With r²SCAN, we obtain for Ba5Bi2OS in P4/mmm, tetragonal a V/N of 37.6 Å³/atom. Calculations on InGaCdO4 in R3m, rhombohedral with evGW0@r2SCAN yield a calculated band gap Eg of 2.03 eV. With LDA, we obtain for V2Sn in I4/mmm, tetragonal a DOS within ~0.2 eV of EF of 0.706 states/eV per atom and a Fermi velocity averaged over the Fermi surface of 3.131 10⁵ m/s. With HSE06, we obtain for Pb3Ge5 in Pmm2 a V/N of 29.3 Å³/atom. Calculations on AuAg in P-6m2, hexagonal with PBEsol yield an elastic constant C13 of 105.4 GPa, an elastic constant C33 of 219.6 GPa, an elastic constant C44 of 30.65 GPa, a VRH Poisson's ratio of 0.390, a longitudinal sound velocity vl (polycrystalline) of 3.560 km s⁻¹ and a speed of sound (shear waves, polycrystal) of 1.511 km s⁻¹. With MACE-MPA-0 (machine-learned potential), we obtain for Mo2RhNi in Pmmm, orthorhombic (remark: without LO-TO splitting) a highest-frequency Γ mode without LO–TO splitting of 200 cm⁻¹. Calculations on YZn2Ge in P4/mmm, tetragonal (ε_biax = +0.8% in the (001) plane) with r²SCAN yield a DOS within ~0.2 eV of EF of 0.268 states/eV per atom, a Fermi velocity averaged over the Fermi surface of 9.657 10⁵ m/s, an E(ε) − E(0) of 1.382 meV per atom and a half-trace of the in-plane stress tensor (compression negative) of 1.519 GPa. With BLYP, we obtain for Pb3BeN2O in P4/mmm, tetragonal a ΔHf of -0.11 eV/atom.